DFT results

Task: estimate the a fit to the RPA's screening (on r2SCAN's bands) result for beta-cristobalite aluminum phosphate.
Answer: inverse screening radius 1.28 Å⁻¹